Crystal; Symmetry; Case; Method; Remark; Result
GaAl7N8; Cm; vanadium (V, which isn't a vacancy) on Ga's site, an ordered alloy; DD-RSH-CAM; this method missed its lab check; "highest stable charge state 2 e; lower limit of the stable charge states -1 e"
NbAs; I41md; free-standing 0.69 nm thick (100) film, 4 atomic layers, 300 K, current along [010]; RPBE on rescaled r2SCAN geometries; "not checked against measurements; functionals differ widely on its moments"; percentage of ballistic conductance carried by majority-spin electrons 43 %